{"formula": "Ge-I", "case": "substitutional iridium (IrGe), charge-neutral, 1 unpaired spin", "xc": "r2SCAN meta-GGA", "distance of the iridium atom from its nominal lattice position [angstrom]": 0.05}